Calculated properties

crystal  symmetry  theory  result
AlSI  No. 11  hybrid DFT (HSE06)  calculated minimum direct energy gap 2.45 eV
KIF4  No. 140  hybrid DFT (HSE06)  calculated minimum direct energy gap 4.51 eV
LaMoN3  No. 161  hybrid DFT (HSE06)  calculated minimum direct energy gap 2.41 eV; crystallographic density D_x 7.10 g/cm³; signed distance to the hull of all other phases (positive above) 37 meV per atom
Bi6WO12  R-3  DFT (r2SCAN)  calculated minimum direct energy gap 2.96 eV
half-Heusler YNiBi  -  hybrid DFT (HSE06)  calculated minimum direct energy gap 1.19 eV
Ag2CuTaTe4  No. 111  r²SCAN+rVV10  calculated minimum direct energy gap 1.77 eV
In2GeTe  No. 122  hybrid DFT (HSE06)  calculated minimum direct energy gap 0.50 eV
Ba2PCl  No. 166  hybrid DFT (HSE06)  calculated minimum direct energy gap 1.90 eV
AgPF6  Fm-3m  hybrid DFT (HSE06)  calculated minimum direct energy gap 5.42 eV
Ba2NF  No. 166  hybrid DFT (HSE06)  calculated minimum direct energy gap 1.85 eV
La2Te2S  No. 62  hybrid DFT (HSE06)  calculated minimum direct energy gap 0.71 eV; crystallographic density D_x 6.09 g/cm³; signed distance to the hull of all other phases (positive above) 25 meV per atom
CuRuO4  No. 65  hybrid DFT (HSE06)  calculated minimum direct energy gap 1.47 eV; crystallographic density D_x 6.13 g/cm³; signed distance to the hull of all other phases (positive above) 175 meV per atom